Within r2SCAN+rVV10, a Cl atom (in Cl4Ta; bonded to Ta, and to Ir of the surface; Cl-Ta 2.79 Å, Cl-surface Ir 2.37 Å) of reacted TaCl5 (split into Cl4Ta (on Ir and O) and Cl (on Ir)) on p(2×2)-O/Ir(111) (0.25 ML, fcc hollow) (coverage 0.98 × 10¹⁴ cm⁻²) (remark: other products may be lower) is found to have a vertical offset Δz from the highest non-H atom of the pre-adsorption surface of 1.1 Å.
O-deficient site (V_O) with 2 F added, close to the a-HfO2/a-InGaZnO4 interface (distance from interface 1 into the amorphous HfO2: 0.0 Å) was studied in HISS (remark: one site in one model; includes a wider rearrangement of the stack; the same calculation in HSE06 missed its lab check), where its Fermi level above the amorphous InGaZnO4 VBM at which charge states +2 and 0 have equal formation energy equals 2.16 eV.